IrAuSn4 (101) surface [P4/mmm], film thickness 3.8 Å by HISS (remark: doubtful: it includes the strain energy of another functional's geometry) -> surface energy per unit area 0.70 J m⁻²
NiCu3Al3 (11-20) surface [R3m], film thickness 5.4 Å by DFT-PBEsol -> surface energy per unit area 1.56 J m⁻²
K2MgH4 (001) surface [I4/mmm], film thickness 20.1 Å by DFT (r2SCAN) -> surface energy per unit area 0.14 J m⁻²
YCuSi3 [P2/m], (100) surface, 7.9 Å film by PET-MAD-S 1.6 (machine-learned potential) -> surface energy per unit area 1.31 J m⁻²
Pb7Se6Te [C2/m], (001) surface, 9.6 Å film by hybrid DFT (HSE06) -> surface energy per unit area 0.24 J m⁻²
K2CdSbH (100) surface [P2_1/m], film thickness 14.1 Å by PET-OMat-S (machine-learned potential) -> surface energy per unit area 0.11 J m⁻²
ScZr5Ru4 (101) surface [P4/mmm], film thickness 12.7 Å by PET-OMat-S (machine-learned potential) -> surface energy per unit area 1.95 J m⁻²
MgBe2N2 (10-11) surface [P-3m1], film thickness 13.6 Å by HISS (remark: doubtful: it includes the strain energy of another functional's geometry) -> surface energy per unit area 1.24 J m⁻²
CaHSBr (11-20) surface [P6_3mc], film thickness 6.5 Å by DFT (LDA) (remark: doubtful: it includes the strain energy of another functional's geometry) -> surface energy per unit area 0.40 J m⁻²
RbCoBiCl6 (11-20) surface [P312], film thickness 10.0 Å by SevenNet-0 (machine-learned potential) -> surface energy per unit area 0.13 J m⁻²
Y2AgSe [Cmcm], (110) surface, 7.8 Å film by DFT (r2SCAN) -> surface energy per unit area 1.20 J m⁻²
Pd4CuAl3 [P4/mmm], (110) surface, 4.3 Å film by DFT-PBEsol -> surface energy per unit area 1.52 J m⁻²
TlPtAsO6 (11-20) surface [P312], film thickness 10.2 Å by SevenNet-l3i5 (machine-learned potential) -> surface energy per unit area 0.99 J m⁻²
Co2Pt (100) surface [Pnma], film thickness 7.7 Å by HSE03 (remark: doubtful: it includes the strain energy of another functional's geometry) -> surface energy per unit area 1.98 J m⁻²
Hf4AuZnN2 [P-6m2], (11-20) surface, 4.8 Å film by hybrid DFT (HSE06) (remark: doubtful: it includes the strain energy of another functional's geometry) -> surface energy per unit area 1.94 J m⁻²
Sc3AlN4 (001) surface [Pmmn], film thickness 12.3 Å by DFT-PBEsol -> surface energy per unit area 2.78 J m⁻²